Compound & Theory & Remark & Shortest Mn-C distance to the leaving ligand in the reactant [Å] & Longest Mn-C distance to the leaving ligand in the reactant [Å] & Total Wiberg-Mayer bond order to the leaving ligand & Bader charge on the leaving ligand in the reactant [e] & Electronic dissociation energy to unrelaxed fragments [kJ/mol] \\
\hline
gas-phase reaction Mn(iPrCp)2 → Mn(iPrCp) + iPrCp & PBE0-D3(BJ) & a ground state's spin is unsure & 2.065 & 2.160 & 1.43 & -0.46 & 362 \\